Simulation summary

compound & symmetry & system & functional & electronic DOS in a window of about ±0.4 eV centered on the Fermi energy [states/eV per atom] \\
\hline
TiPtNiAl3 & Amm2 & Mg substituting for Ti, 25% Mg & DFT (PBEsol) & 0.520 \\